We ran rev-vdW-DF2 on Si2H6 adsorbed on W(110), with half a layer of O in threefold hollows (2×1) (coverage 0.88 per nm², intact) (remark: at best metastable, as a reacted form is lower in r2SCAN+rVV10) and found that its shortest H-W bond length between adsorbate and surface is 1.98 Å.